DFT results

## Si1 Y1 (space group No. 63), 0.2 at% Y above stoichiometry
RPBE + dilute-defect thermodynamics results
remark: the same calculation in r2SCAN missed its lab check on diffusion in compounds
effective Arrhenius activation energy at 300 °C for interstitial diffusion of Y along [010], defect formation included: 6.03 eV